First-principles data

Ba3FeNb2O9 (space group P-3m1) / r2SCAN+U / magnetic moment 0.00 Bohr magnetons per atom
NiMn₂P₃O₉F₃ (space group No. 19) / r2SCAN+rVV10 / highest magnetic moment on any atom 4.12 μ_B / magnetization 0.00 T / E(lowest non-FM order) − E(FM) -7 meV per magnetic atom
CsKPd2F6 (space group Fm-3m) / r²SCAN / magnetic moment 0.00 Bohr magnetons per atom
Fe3CoRh2Si2 (space group P-4m2) / r²SCAN / formation enthalpy -0.44 eV atom⁻¹
Hf₂CrFeGe₂ (space group No. 11) / r²SCAN / formation enthalpy -0.53 eV atom⁻¹
Pr₃SbTe₃ (space group No. 161) / GGA-PBE (remark: 4f levels left out) / calculated electronic band gap 0.42 eV
natrochalcite-type NaCo₂Mo₂O₁₀H₃ / r2SCAN+U / current spin polarization along the optimal direction 0.0 % / maximum altermagnetic spin splitting 0.00 eV / mean altermagnetic spin-splitting energy ⟨ΔE⟩ 0.000 eV / energy of the lowest non-altermagnetic order relative to the lowest altermagnetic order -0.9 meV per magnetic atom
NiMn₂Cl₆ (space group No. 58) / r2SCAN+U / current spin polarization along the optimal direction 0.0 % / maximum altermagnetic spin splitting 0.00 eV / mean altermagnetic spin-splitting energy ⟨ΔE⟩ 0.000 eV
CaAg₃PS (space group No. 216) / r2SCAN+rVV10 / crystal density 5.98 g/cm^3 / cohesive energy E_c 3.61 eV atom⁻¹
Ba₃PdBr₄ (space group No. 140) / r2SCAN+rVV10 / formation enthalpy -1.95 eV atom⁻¹
V₃SiC (space group No. 63) / r²SCAN / cell volume per atom 11.4 A^3/atom
Tl2SnTe5 (space group I4/mcm) / HSE / calculated electronic band gap 0.42 eV; vs measured: Tl2SnTe5 (phase not stated): band gap 0.25 eV (Seebeck curve shape)